Pb3CdSe4 (I4/mmm), at a pressure of 8 GPa
functional: M06-SX
theoretical band-gap energy: 0.19 eV